Formula, Case, Functional, Remark, Result
reaction Ru(chd)(CO)* → Ru(chd)* + CO* on Ru(0001), "chd: 1,3-cyclohexadiene", harmonic transition-state theory on RPBE//rev-vdW-DF2, -, "log10(kf/s⁻¹) at 200 °C 13.0; log10(kf/s⁻¹) at 300 °C 13.1; log10(kf/s⁻¹) at 400 °C 13.1; log10 of the site-normalized backward rate constant in s⁻¹ at unit coverages, 300 °C 4.5"
the reaction CH2OH* → HCHO* + H* on Ni/Si-terminated NiSi(111), -, harmonic transition-state theory on rev-vdW-DF2, this method missed its lab check on barriers, "log10(kf/s⁻¹) at 200 °C 10.7; log10(kf/s⁻¹) at 300 °C 11.1; log10(kf/s⁻¹) at 400 °C 11.3; log10 of the site-normalized backward rate constant in s⁻¹ at unit coverages, 300 °C 1.4"
elementary step AlCl3I* + * → AlCl3* + I* on θ-CuAl2(001) with Al termination, -, harmonic transition-state theory on optB88-vdW//rev-vdW-DF2, the same calculation in rev-vdW-DF2 missed its lab check on barriers, "log10(kf/s⁻¹) at 200 °C 12.1; log10(kf/s⁻¹) at 300 °C 12.1; log10(kf/s⁻¹) at 400 °C 12.1; log10 of the site-normalized backward rate constant in s⁻¹ at unit coverages, 300 °C 10.4"
"surface reaction Rh(C2H5)F_ads → Rh(C2H5)_ads + F_ads on RhAl(110), Al/Rh termination", -, harmonic transition-state theory on optB88-vdW//rev-vdW-DF2, the same calculation in rev-vdW-DF2 missed its lab check on barriers, "log10(kf/s⁻¹) at 200 °C 10.7; log10(kf/s⁻¹) at 300 °C 11.0; log10(kf/s⁻¹) at 400 °C 11.2; log10 of the site-normalized backward rate constant in s⁻¹ at unit coverages, 300 °C 7.4"
reaction Pt(CH3)(cod)* → Pt(cod)* + CH3* on Si-terminated PtSi(011) (axes b < a < c), "cod: 1,5-cyclooctadiene", harmonic transition-state theory on rev-vdW-DF2, this method missed its lab check on barriers, "log10(kf/s⁻¹) at 200 °C 8.8; log10(kf/s⁻¹) at 300 °C 9.4; log10(kf/s⁻¹) at 400 °C 9.8; log10 of the site-normalized backward rate constant in s⁻¹ at unit coverages, 300 °C -3.9"
"surface reaction CH2CH_ads → CH2C_ads + H_ads on IrAl(110), Al/Ir termination", -, harmonic transition-state theory on RPBE//rev-vdW-DF2, -, "log10(kf/s⁻¹) at 200 °C 7.0; log10(kf/s⁻¹) at 300 °C 8.1; log10(kf/s⁻¹) at 400 °C 8.8; log10 of the site-normalized backward rate constant in s⁻¹ at unit coverages, 300 °C 6.4"
formation of surface-bound C6H6 and O from adsorbed cyclo[CH(O)CHCHCHCHCH] on Ir(211), -, harmonic transition-state theory on optB88-vdW//rev-vdW-DF2, the same calculation in rev-vdW-DF2 missed its lab check on barriers, "log10(kf/s⁻¹) at 200 °C 3.2; log10(kf/s⁻¹) at 300 °C 4.9; log10(kf/s⁻¹) at 400 °C 6.1; log10 of the site-normalized backward rate constant in s⁻¹ at unit coverages, 300 °C -5.3"
reaction CoCp(CO)2* → CoCp(CO)* + CO* on Co/Si-terminated CoSi(100), -, harmonic transition-state theory on r2SCAN+rVV10//rev-vdW-DF2, the same calculation in rev-vdW-DF2 missed its lab check on barriers; the slab's lower magnetic state isn't used, "log10(kf/s⁻¹) at 200 °C 9.7; log10(kf/s⁻¹) at 300 °C 10.2; log10(kf/s⁻¹) at 400 °C 10.6; log10 of the site-normalized backward rate constant in s⁻¹ at unit coverages, 300 °C -2.5; common logarithm of the reaction probability per molecule striking the surface from the gas at 300 °C 0.0"
dissociation of adsorbed CNH into CN* and H* on Al-terminated RuAl(100), -, harmonic transition-state theory on RPBE//rev-vdW-DF2, a much lower path may exist, "log10(kf/s⁻¹) at 200 °C 0.9; log10(kf/s⁻¹) at 300 °C 3.2; log10(kf/s⁻¹) at 400 °C 4.8; log10 of the site-normalized backward rate constant in s⁻¹ at unit coverages, 300 °C -4.9"
reaction Mo((CH3)3CNH)((CH3)3CN)(NH)* + H* → Mo((CH3)3CN)(NH)* + (CH3)3CNH2* on Mo/N-terminated β-Mo2N(001), -, harmonic transition-state theory on r2SCAN+rVV10//rev-vdW-DF2, the same calculation in rev-vdW-DF2 missed its lab check on barriers, "log10 of the site-normalized forward rate constant in s⁻¹ at unit coverages, 200 °C -7.4; log10 of the site-normalized forward rate constant in s⁻¹ at unit coverages, 300 °C -3.8; log10 of the site-normalized forward rate constant in s⁻¹ at unit coverages, 400 °C -1.3"
bond scission of adsorbed CHCHCHCCH that gives CHCHCH* and CHC* on the Si-terminated (10-12) surface of TaSi2, -, harmonic transition-state theory on rev-vdW-DF2, this method missed its lab check on barriers, "log10(kf/s⁻¹) at 200 °C 0.2; log10(kf/s⁻¹) at 300 °C 2.5; log10(kf/s⁻¹) at 400 °C 4.1; log10 of the site-normalized backward rate constant in s⁻¹ at unit coverages, 300 °C -4.1"
dissociation of adsorbed CH3CC into CH2CC* and H* on Al-terminated Al3Ti(110), -, harmonic transition-state theory on RPBE//rev-vdW-DF2, -, "log10(kf/s⁻¹) at 200 °C 0.7; log10(kf/s⁻¹) at 300 °C 2.8; log10(kf/s⁻¹) at 400 °C 4.3; log10 of the site-normalized backward rate constant in s⁻¹ at unit coverages, 300 °C 5.3"
"SiCl_ads → Cl_ads + Si_ads on tetragonal-phase MoSi2(112), Si-terminated", -, harmonic transition-state theory on RPBE//rev-vdW-DF2, the surface itself rearranges; the saddle has no imaginary mode on a rigid slab; the saddle is mainly another motion than the bond's breaking, log10(kf/s⁻¹) at 200 °C 9.0; log10(kf/s⁻¹) at 300 °C 9.6; log10(kf/s⁻¹) at 400 °C 10.1
"decomposition of adsorbed SiH3N(C(CH3)(NCH(CH3)2))(CH(CH3)2) to adsorbed N,N'-diisopropylacetamidinate and adsorbed SiH3 on the silicon-terminated (111) surface of CoSi2", "iPr-amd: N,N'-diisopropylacetamidinate", harmonic transition-state theory on RPBE//rev-vdW-DF2, "the reactant is unbound in this method, so this means little", log10(kf/s⁻¹) at 200 °C 6.5; log10(kf/s⁻¹) at 300 °C 7.6; log10(kf/s⁻¹) at 400 °C 8.3
the reaction CH3C(N)NC(CH2)CH2O* → CH3C(N)NC(CH2)CH2* + O* on Cu(111), -, harmonic transition-state theory on rev-vdW-DF2, this method missed its lab check on barriers, "log10(kf/s⁻¹) at 200 °C 2.9; log10(kf/s⁻¹) at 300 °C 4.6; log10(kf/s⁻¹) at 400 °C 5.8; log10 of the site-normalized backward rate constant in s⁻¹ at unit coverages, 300 °C 6.6"
the reaction SiHN(CH3)2* → SiN(CH3)2* + H* on Si-terminated Mo3Si(110), -, harmonic transition-state theory on RPBE//rev-vdW-DF2, -, log10(kf/s⁻¹) at 200 °C 10.1; log10(kf/s⁻¹) at 300 °C 10.7; log10(kf/s⁻¹) at 400 °C 11.2
the reaction AlI3* → AlI2* + I* on Mo(111), -, harmonic transition-state theory on optB88-vdW//rev-vdW-DF2, the same calculation in rev-vdW-DF2 missed its lab check on barriers; it probably has a faster way to split, "log10(kf/s⁻¹) at 200 °C 11.7; log10(kf/s⁻¹) at 300 °C 11.8; log10(kf/s⁻¹) at 400 °C 11.9; log10 of the site-normalized backward rate constant in s⁻¹ at unit coverages, 300 °C 6.4; common logarithm of the reaction probability per molecule striking the surface from the gas at 300 °C 0.0"
the reaction SiF2I* → SiFI* + F* on Si-terminated ZrSi2(021) (axes c < a < b), -, harmonic transition-state theory on rev-vdW-DF2, this method missed its lab check on barriers, "log10(kf/s⁻¹) at 200 °C 3.5; log10(kf/s⁻¹) at 300 °C 5.1; log10(kf/s⁻¹) at 400 °C 6.2; log10 of the site-normalized backward rate constant in s⁻¹ at unit coverages, 300 °C 3.6"
the reaction Ru(C6H6)* → Ru* + C6H6* on Ru/Si-terminated CsCl-type RuSi(110), -, harmonic transition-state theory on r2SCAN+rVV10//rev-vdW-DF2, "the same calculation in rev-vdW-DF2 missed its lab check on barriers; only an estimate, as no saddle converged", "log10(kf/s⁻¹) at 200 °C -6.2; log10(kf/s⁻¹) at 300 °C -2.8; log10(kf/s⁻¹) at 400 °C -0.3; log10 of the site-normalized backward rate constant in s⁻¹ at unit coverages, 300 °C 12.0"
elementary step Sc(CH3)Cl2* + H* → ScCl2* + CH4* on Al/Sc-terminated Al3Sc(111), -, harmonic transition-state theory on optB88-vdW//rev-vdW-DF2, "the same calculation in rev-vdW-DF2 missed its lab check on barriers; the saddle is only one stage's, and another may be higher; DFT didn't follow the whole path", "log10 of the site-normalized forward rate constant in s⁻¹ at unit coverages, 200 °C 4.5; log10 of the site-normalized forward rate constant in s⁻¹ at unit coverages, 300 °C 6.0; log10 of the site-normalized forward rate constant in s⁻¹ at unit coverages, 400 °C 7.1; log10 of the site-normalized backward rate constant in s⁻¹ at unit coverages, 300 °C 5.9"
decomposition of adsorbed SiN(C(CH3)(NCH3))(CH3) to adsorbed Me-amd and an adsorbed silicon atom on Rh(111), "Me-amd: N,N'-dimethylacetamidinate", harmonic transition-state theory on rev-vdW-DF2, this method missed its lab check on barriers, "log10(kf/s⁻¹) at 200 °C 9.7; log10(kf/s⁻¹) at 300 °C 10.2; log10(kf/s⁻¹) at 400 °C 10.6; log10 of the site-normalized backward rate constant in s⁻¹ at unit coverages, 300 °C 9.0"
the reaction SiCl2N(CH3)2* → SiClN(CH3)2* + Cl* on Si-terminated IrSi(011) (axes b < a < c), -, harmonic transition-state theory on RPBE//rev-vdW-DF2, -, "log10(kf/s⁻¹) at 200 °C 9.1; log10(kf/s⁻¹) at 300 °C 9.8; log10(kf/s⁻¹) at 400 °C 10.2; log10 of the site-normalized backward rate constant in s⁻¹ at unit coverages, 300 °C 3.8"
surface reaction SiCl2(CH3)2_ads → SiCl2CH3_ads + CH3_ads over W(110), -, harmonic transition-state theory on optB88-vdW//rev-vdW-DF2, "the same calculation in rev-vdW-DF2 missed its lab check on barriers; a lower path, on which other bonds change too, may exist", "log10(kf/s⁻¹) at 200 °C 2.2; log10(kf/s⁻¹) at 300 °C 3.8; log10(kf/s⁻¹) at 400 °C 5.0; log10 of the site-normalized backward rate constant in s⁻¹ at unit coverages, 300 °C -8.1; common logarithm of the reaction probability per molecule striking the surface from the gas at 300 °C -6.4"
"SiClN(CH3)2(ads) → SiN(CH3)2(ads) + Cl(ads) on TiSi(210) (Si termination, b < c < a setting)", -, harmonic transition-state theory on RPBE//rev-vdW-DF2, -, "log10(kf/s⁻¹) at 200 °C 9.6; log10(kf/s⁻¹) at 300 °C 10.1; log10(kf/s⁻¹) at 400 °C 10.5; log10 of the site-normalized backward rate constant in s⁻¹ at unit coverages, 300 °C 10.3"
surface reaction OH_ad → H_ad + O_ad on the Al termination of γ-TiAl(110), -, harmonic transition-state theory on rev-vdW-DF2, this method missed its lab check on barriers, "log10(kf/s⁻¹) at 200 °C 9.0; log10(kf/s⁻¹) at 300 °C 9.6; log10(kf/s⁻¹) at 400 °C 10.1; log10 of the site-normalized backward rate constant in s⁻¹ at unit coverages, 300 °C -2.9"
CH3N(CH2)CH2CH(CH3)O(ads) → CH3N(CH)CH2CH(CH3)O(ads) + H(ads) on the Ni(111) surface, -, harmonic transition-state theory on optB88-vdW//rev-vdW-DF2, the same calculation in rev-vdW-DF2 missed its lab check on barriers, "log10(kf/s⁻¹) at 200 °C 6.9; log10(kf/s⁻¹) at 300 °C 8.0; log10(kf/s⁻¹) at 400 °C 8.8; log10 of the site-normalized backward rate constant in s⁻¹ at unit coverages, 300 °C 6.3"
bond scission of adsorbed Al(CH3O)I that gives AlI* and CH3O* on the Al-terminated (110) surface of Al3Ta, -, harmonic transition-state theory on RPBE//rev-vdW-DF2, the saddle has no imaginary mode on a rigid slab, log10(kf/s⁻¹) at 200 °C 5.0; log10(kf/s⁻¹) at 300 °C 6.3; log10(kf/s⁻¹) at 400 °C 7.2
dissociation of adsorbed Ni(CH3CH(CH2)NC(CH3)NCH(CH3)CH3) into adsorbed Ni and adsorbed CH3CH(CH2)NC(CH3)NCH(CH3)CH3 on Al/Ni-terminated NiAl(110), -, harmonic transition-state theory on r2SCAN+rVV10//rev-vdW-DF2, the same calculation in rev-vdW-DF2 missed its lab check on barriers; the saddle has no imaginary mode on a rigid slab, "log10(kf/s⁻¹) at 200 °C 6.3; log10(kf/s⁻¹) at 300 °C 7.4; log10(kf/s⁻¹) at 400 °C 8.1; log10 of the site-normalized backward rate constant in s⁻¹ at unit coverages, 300 °C 10.2"
the reaction cyclo[CH(SiH3)CHCHCHCH]* → cyclo[CH(SiH2)CHCHCHCH]* + H* on Si-terminated NiSi2(111), -, harmonic transition-state theory on optB88-vdW//rev-vdW-DF2, the same calculation in rev-vdW-DF2 missed its lab check on barriers, "log10(kf/s⁻¹) at 200 °C -3.9; log10(kf/s⁻¹) at 300 °C -1.1; log10(kf/s⁻¹) at 400 °C 0.9; log10 of the site-normalized backward rate constant in s⁻¹ at unit coverages, 300 °C -4.4; common logarithm of the reaction probability per molecule striking the surface from the gas at 300 °C -7.9"
"surface reaction CH2OH_ads → HCHO_ads + H_ads on HfN(100), Hf/N termination", -, harmonic transition-state theory on optB88-vdW//rev-vdW-DF2, the same calculation in rev-vdW-DF2 missed its lab check on barriers; the program warned about an electronic state, "log10(kf/s⁻¹) at 200 °C 6.1; log10(kf/s⁻¹) at 300 °C 7.2; log10(kf/s⁻¹) at 400 °C 7.9; log10 of the site-normalized backward rate constant in s⁻¹ at unit coverages, 300 °C -2.6"
SiBr2I(ads) → SiBrI(ads) + Br(ads) on Si-terminated tetragonal WSi2(112), -, harmonic transition-state theory on optB88-vdW//rev-vdW-DF2, the same calculation in rev-vdW-DF2 missed its lab check on barriers; the saddle is mainly another motion than the bond's breaking, "log10(kf/s⁻¹) at 200 °C 10.2; log10(kf/s⁻¹) at 300 °C 10.5; log10(kf/s⁻¹) at 400 °C 10.8; log10 of the site-normalized backward rate constant in s⁻¹ at unit coverages, 300 °C 6.5"